Computed values

When CoZnPF in P2_1/c is calculated with r2SCAN+rVV10, the crystallographic density D_x is 6.07 g/cc, the E_hull (compound itself excluded from the hull) is 52 meV/atom, the cohesion energy is 3.97 eV/atom and the density of states at the Fermi level is 0.19 per eV per atom.
We ran r2SCAN+U on AgMo3O6(PO4)2 in P2_1/m and found that its crystallographic density D_x is 4.41 g/cc and its E_hull (compound itself excluded from the hull) is 4 meV/atom.